Computed values

When a Mo atom occupying a Ta lattice site in Ta2RhC (R-3m) (1/14 substitution) is calculated with PBEsol, the substitutional energy is 0.9 eV. When Lu3ScCS3 (Amm2) is calculated with r2SCAN, the E_form is -1.9 eV per atom.